formation of CH3COOH and SiF3(OSiH2PH2) from CH3C(O)OOH and SiF3(SiH2PH2) in aqueous solution, undissociated molecules at 1 mol/L in pure water, no explicit solvent / LC-ωPBE-D3(BJ)/SMD//B3LYP-D4 (remark: checked against only a few measurements) / ΔG_rxn at 25 °C: -530.4 kJ/mol
ordered GeSe0.75S0.25 (space group P-1, triclinic), Si_i, an ordered alloy / DD-RSH-CAM (remark: a lower state may be missing; this method missed its lab check) / transition level ε(+2/0) measured from the VBM: 0.69 eV / transition level ε(+2/0) measured down from the CBM: 0.72 eV / transition level ε(0/-2) measured from the VBM: 0.73 eV / transition level ε(0/-2) measured down from the CBM: 0.69 eV
2H-MoSe2, Li_Mo / r2SCAN+rVV10 with HSE06 band edges (remark: a further charge may be stable) / lowest stable defect charge state: -2 e
gas-phase oxidative addition Ru(C2H5)Cp(CO) + HBr → RuH(C2H5)CpBr(CO) / transition-state theory with Eckart tunneling on r2SCAN-D4//ωB97X-D3(BJ) (remark: the same calculation in ωB97M-V missed its lab check on rates; may be far slower at low pressure) / log10 of the high-pressure-limit rate constant (cm³ molecule⁻¹ s⁻¹) at 100 °C: -16.3 / log10 of the high-pressure-limit rate constant (cm³ molecule⁻¹ s⁻¹) at 200 °C: -15.6 / log10 of the high-pressure-limit rate constant (cm³ molecule⁻¹ s⁻¹) at 300 °C: -15.0 / log10 of the high-pressure-limit rate constant (cm³ molecule⁻¹ s⁻¹) at 400 °C: -14.6
non-crystalline In–Ga–Zn oxide with [In]:[Ga]:[Zn] = 3:2:1, In atom (with a share of the trapped electrons; neighbours O at 2.05, 2.23, 2.25 and 2.27 Å; nearest metal Ga at 2.84 Å; 1.78 Å from the defect) at an O vacancy with one H 2.0 Å away (charge -1; as H on metal; the missing O was bonded to 3 In and 1 Ga; the metals nearest to the vacant site are Ga at 1.8 Å, In at 1.8 Å, In at 2.2 Å, In at 2.4 Å and Ga at 3.8 Å) / r2SCAN ΔSCF (remark: not checked against measurements; a learned potential made the glass; it may ionize in a larger cell; metals trap two of the electrons, and in HSE06 such forms are almost never as stable as charge +1; without the cell's charged background, about 0.2 eV higher per unit of positive charge) / In 3d binding energy relative to the average for indium in the defect-free film: -0.71 eV
amorphous In-Ga oxide (In:Ga = 1:2), O atom (bonded to 2 In and 2 Ga; 3.11 Å from the defect) at an O vacancy holding two H (charge 0; as two H on metals; the missing O was bonded to 2 In and 1 Ga; nearest metals Ga at 1.9 Å, Ga at 2.7 Å, In at 2.9 Å, Ga at 3.2 Å and In at 3.3 Å) / r2SCAN meta-GGA (remark: such values missed their lab check; a learned potential made the glass) / ¹⁷O QCC (C_Q): 3.23 MHz / electric-field-gradient (EFG) asymmetry η: 0.36
non-crystalline In–Ga–Zn oxide with [In]:[Ga]:[Zn] = 1:4:1, O atom (bonded to 3 In and 1 Ga; 3.23 Å from the defect) at interstitial H (charge -1; as H on metal; nearest metals In at 1.9 Å, Ga at 1.9 Å, Zn at 2.6 Å, Ga at 2.8 Å and Zn at 3.1 Å) / LAK on r2SCAN geometries (remark: such values missed their lab check; a learned potential made the glass; usually not the lowest form at this charge; includes a lasting rearrangement of the glass) / ¹⁷O QCC (C_Q): 1.97 MHz
gallium zinc oxide (amorphous, 1 Ga per 2 Zn), Zn atom (bonded to 4 O; 3.49 Å from the defect) at an O vacancy holding one H (charge +1; as H on metal; the missing O was bonded to 1 Ga and 2 Zn; nearest metals Ga at 1.7 Å, Zn at 2.0 Å, Zn at 2.1 Å, Ga at 3.0 Å and Zn at 3.4 Å) / LAK on r2SCAN geometries (remark: such values missed their lab check; a learned potential made the glass) / ⁶⁷Zn quadrupolar coupling constant C_Q: 23.0 MHz
paraguanajuatite (Bi2Se3), Ni_i / r2SCAN+rVV10 with HSE06 band edges (remark: a lower state may be missing; spin-orbit coupling matters here, and is left out; less sure for a partly filled d or f shell; a charge may not be stable; this method missed its lab check) / transition level ε(+2/+1) measured from the VBM: 0.58 eV / transition level ε(+2/+1) measured down from the CBM: 0.23 eV / transition level ε(+1/0) measured from the VBM: 0.69 eV / transition level ε(+1/0) measured down from the CBM: 0.12 eV
Ir (space group Fm-3m, cubic), (111) cleavage with Ta replacing Ir atoms at the fracture plane, 3.91 Ta per nm² or 1 per 4 primitive cells of the plane, neutral cell, cut between atomic planes 2.22 Å apart / PBEsol on rescaled r2SCAN geometries (remark: not checked against measurements) / relaxed work of separation W_sep (both surfaces combined): 5.52 J/m^2
interstitial H at the Σ3 (112)[1-10] symmetric tilt grain boundary in diamond-cubic Si, most stable interstitial site, charge 0, one solute atom per 1.45 nm² / r2SCAN meta-GGA (remark: not checked against measurements) / energy change on moving the solute from an interstitial site in bulk Si to the segregation site: -0.69 eV
α-cristobalite SiO2(101) with 4.9 single silanols per nm², C atom (in C3H9O4Si; bonded to 2 H, O and C) of the adsorbed product of the step O-SiHMe(OEt)* + O3 → O-SiH(OEt)(OOOMe)* (earlier: SiHMe(OEt)2 binds at O-H and loses OEt as EtOH), coverage 0.61 per nm² / HSE06 ΔSCF on r2SCAN+rVV10 geometries (remark: its lab check passed, but had no case like this; the product may have lower forms) / C 1s binding energy (referenced to the vacuum level of the adsorbate-free surface, calibrated to one measured line): 292.38 eV
IrSi (space group Pnma, orthorhombic), unsupported (001) film with a thickness of 1.26 nm, made, 16 atomic layers, both faces Si-terminated and cut 0.89 Å above the next Ir layer, 300 K, current along [100] / r2SCAN meta-GGA (remark: not checked against measurements) / width-normalized ballistic conductance: 2.82 G₀/nm / Sharvin conductance per unit cross section GSh/A: 0.174 ×10¹⁵ S/m² / per-area ballistic conductance ratio (G/A)/(G/A)_bulk: 0.923 / relative conductivity σ/σ_bulk (constant-τ approximation, same τ for both): 0.666
Ru(0001), with a quarter layer of O in hcp hollows (2×2), C atom (bonded to 3 H and Pt; C-Pt 2.14 Å) of intact adsorbed Pt(MeCp)Me3, coverage 0.99 per nm² / PBEsol ΔSCF on r2SCAN+rVV10 geometries (remark: not checked against measurements; partly dissociated, with a bond stretched by over 18%) / C 1s XPS chemical shift vs. C bonded to 3 H and Pt in gas-phase (MeCp)PtMe3 (adsorbate-free surface work function added): -0.64 eV
TiSi (space group Pnma, orthorhombic), Cu solute, rich limits set by the pure elements or spontaneous vacancies, ignoring other compounds / PBEsol on r2SCAN geometries (remark: the same calculation in r2SCAN missed its lab check; this route is in doubt) / activation energy for Si-vacancy-mediated diffusion at equilibrium under Ti-rich conditions, referenced to the most stable site: 4.20 eV / Si-rich equilibrium activation enthalpy of diffusion via V_Si, with its most stable site as the zero of energy: 6.07 eV
hydroxylated m-HfO2(-111) surface with terminal OH, bridging OH and H2O coverages of 2.3, 2.3 and 2.3 nm⁻², Zr atom (in C8H26N4Zr; bonded to 4 N, and to O of the surface) of reacted Zr(NMe2)4 (turned into C8H26N4Zr (with H2 from the slab, on O)), coverage 0.76 per nm² / PBEsol ΔSCF on r2SCAN+rVV10 geometries (remark: not checked against measurements; other products may be lower; less sure for a transition metal in a compound) / core-level Zr 3d5/2 binding-energy shift relative to Zr bonded to 4 N in gaseous Zr(NMe2)4: 1.12 eV